Computed values

We ran HSE (33% exact exchange) defect and phase energies in mass action on GaP:Be ([Be] = 10^19 cm⁻³, growth temperature 1000 °C, anion share 0.58) and found that its supersaturation Δμ is -0.103 eV.
We ran HSE (33% exact exchange) defect and phase energies in mass action on ZnTe:P ([P] = 10^20.3 cm⁻³, growth temperature 1000 °C, anion share 0.5) and found that its supersaturation Δμ is 0.542 eV.